Computed values

PET-MAD-S 1.6 (machine-learned potential) run on Li2HgHF6 in C2/m finished: Hill shear modulus = 23.37 GPa, modulus of elasticity (Hill average) = 60.77 GPa, isotropic Poisson ratio (VRH) = 0.300, isotropic aggregate VP = 4.008 km s⁻¹, aggregate shear-wave velocity VS = 2.142 km s⁻¹, elastic-constant Debye temperature TD = 322.8 K
SevenNet-l3i5 (machine-learned potential) run on Li2PbGeSe4 in No. 121 finished: Hill shear modulus = 9.05 GPa, modulus of elasticity (Hill average) = 24.41 GPa, C11 = 61.87 GPa, C12 = 26.87 GPa, C13 = 27.88 GPa, C33 = 22.17 GPa
PET-OMat-S (machine-learned potential) run on Y3LuCu4C4 in No. 121 finished: Hill shear modulus = 57.39 GPa, modulus of elasticity (Hill average) = 148.4 GPa, frequency of the highest optical mode at Γ in the computed cell = 818.7 1/cm, energy of mixing ΔE_mix (reference states: YCuC and LuCuC, both in space group P42/mmc) = 0.835 meV/atom, isotropic Poisson ratio (VRH) = 0.293, isotropic aggregate VP = 5.465 km s⁻¹
SevenNet-0 (machine-learned potential) run on Cs2K2ZnBiSb in No. 160 finished: Hill shear modulus = 4.53 GPa, modulus of elasticity (Hill average) = 11.16 GPa, frequency of the highest optical mode at Γ in the computed cell = 231.3 1/cm, energy of mixing ΔE_mix (reference states: Cs2K2ZnSb2 and Cs2K2ZnBi2, both in space group R-3m) = 0.953 meV/atom, isotropic Poisson ratio (VRH) = 0.232, isotropic aggregate VP = 1.954 km s⁻¹
PET-MAD-S 1.6 (machine-learned potential) run on Sc4Cu3AuGa4 in No. 6 finished: Hill shear modulus = 48.05 GPa, modulus of elasticity (Hill average) = 123.1 GPa, frequency of the highest optical mode at Γ in the computed cell = 249.8 1/cm, energy of mixing ΔE_mix (reference states: ScCuGa and ScAuGa, both in space group Pnma) = 4.421 meV/atom, isotropic Poisson ratio (VRH) = 0.281, isotropic aggregate VP = 4.771 km s⁻¹
PET-OMat-S (machine-learned potential) run on YRu2GeSi in I4mm finished: Hill shear modulus = 67.39 GPa, modulus of elasticity (Hill average) = 174.7 GPa, C11 = 241.1 GPa, C12 = 97.47 GPa, C13 = 102.0 GPa, C33 = 203.7 GPa
SevenNet-0 (machine-learned potential) run on Sn2Bi3InSe8 in No. 12 finished: Hill shear modulus = 10.30 GPa, modulus of elasticity (Hill average) = 26.46 GPa, isotropic Poisson ratio (VRH) = 0.284
PET-OMat-S (machine-learned potential) run on MoCo2Ni in No. 119 finished: Hill shear modulus = 105.8 GPa, modulus of elasticity (Hill average) = 273.1 GPa, C11 = 302.7 GPa, C12 = 175.9 GPa, C13 = 171.4 GPa, C33 = 317.7 GPa